[HSE06] Rb2CeNpO6 (Fm-3m): theoretical minimum vertical gap between the valence and conduction bands = 3.49 eV
[HSE06] tetragonal Cs7O2Br3 (I4/mmm, no. 139): theoretical minimum vertical gap between the valence and conduction bands = 1.79 eV, bandgap calculated with spin–orbit coupling (SOC) = 1.79 eV
[HSE06] tetragonal CuFeCrO4 (P4_122, no. 91): theoretical minimum vertical gap between the valence and conduction bands = 3.18 eV
[HSE06] monoclinic Rb4Mo5O15(SeO3)2·2H2O (C2, no. 5): theoretical minimum vertical gap between the valence and conduction bands = 4.12 eV, bandgap calculated with spin–orbit coupling (SOC) = 4.11 eV
[r2SCAN] orthorhombic TlZnInF6 (Imma, no. 74): theoretical minimum vertical gap between the valence and conduction bands = 4.46 eV, bandgap calculated with spin–orbit coupling (SOC) = 4.05 eV
[HSE06] GeSiON2 (Cm): theoretical minimum vertical gap between the valence and conduction bands = 5.26 eV, bandgap calculated with spin–orbit coupling (SOC) = 5.26 eV
[GW (G₀W₀@r2SCAN)] orthorhombic BaCaZnP2 (Cmc2_1, no. 36): theoretical minimum vertical gap between the valence and conduction bands = 1.57 eV, Z factor at the valence band edge = 0.76, renormalisation factor Z at the conduction-band minimum = 0.78, bandgap calculated with spin–orbit coupling (SOC) = 1.42 eV, theoretical smallest direct gap including spin–orbit coupling (SOC) = 1.57 eV
[HSE06] triclinic C8H10ClN3O (P-1, no. 2): theoretical minimum vertical gap between the valence and conduction bands = 3.75 eV, bandgap calculated with spin–orbit coupling (SOC) = 3.70 eV